When MnAl2 (space group I41/amd) is calculated with r2SCAN, the ρ_calc is 4.26 g cm⁻³, the atomisation energy per atom is 3.72 eV per atom and the D(E_F) is 0.418 per eV per atom.

When MgAuInS2 (space group P21/m, #11) is calculated with r2SCAN+rVV10, the ρ_calc is 6.32 g cm⁻³, the decomposition energy ΔE_d (compound minus competing phases) is 73 meV/atom, the atomisation energy per atom is 3.80 eV per atom and the D(E_F) is 0.07 per eV per atom.

We ran r2SCAN on SrLa2NiTe5 (space group P1, #1) and found that its ρ_calc is 6.25 g cm⁻³, its decomposition energy ΔE_d (compound minus competing phases) is 140 meV/atom, its atomisation energy per atom is 4.26 eV per atom and its D(E_F) is 0.11 per eV per atom.

We ran r2SCAN+U on Ni2TiSiO6 (space group P-1) and found that its ρ_calc is 4.80 g cm⁻³ and its decomposition energy ΔE_d (compound minus competing phases) is 53 meV/atom.